tetragonal Ti2Pd9Al (space group P4/mmm); DFT-r2SCAN; average QTAIM atomic volume of Ti 9.5 Å3; average QTAIM atomic volume of Pd 16.6 Å3; average QTAIM atomic volume of Al 7.8 Å3
monoclinic Ni2Ge (dinickel germanide) (space group P21/m); DFT-r2SCAN; average QTAIM atomic volume of Ni 11.2 Å3; average QTAIM atomic volume of Ge 13.5 Å3
C13H17N3OS (space group P-1); r²SCAN+rVV10; average QTAIM atomic volume of C 9.0 Å3; average QTAIM atomic volume of H 6.6 Å3; average QTAIM atomic volume of O 13.7 Å3; average QTAIM atomic volume of N 12.4 Å3; average QTAIM atomic volume of S 25.9 Å3
tetragonal Pd15Sn4Bi (space group P4/mmm); DFT-r2SCAN; average QTAIM atomic volume of Pd 16.3 Å3; average QTAIM atomic volume of Sn 15.6 Å3; average QTAIM atomic volume of Bi 18.5 Å3
monoclinic Ca3La2Ru2 (space group C2/m); DFT-r2SCAN; average QTAIM atomic volume of Ca 20.8 Å3; average QTAIM atomic volume of La 33.1 Å3; average QTAIM atomic volume of Ru 41.0 Å3
orthorhombic CuMnCrSe4 (space group Imma); DFT-r2SCAN; average QTAIM atomic volume of Cu 15.0 Å3; average QTAIM atomic volume of Mn 10.7 Å3; average QTAIM atomic volume of Cr 10.5 Å3; average QTAIM atomic volume of Se 26.1 Å3
triclinic C2H5KN3O3PS2 (space group P-1); r²SCAN+rVV10; average QTAIM atomic volume of S 35.1 Å3
hexagonal YNiSn (space group P-62m); DFT-r2SCAN; average QTAIM atomic volume of Y 15.6 Å3; average QTAIM atomic volume of Ni 19.1 Å3; average QTAIM atomic volume of Sn 24.8 Å3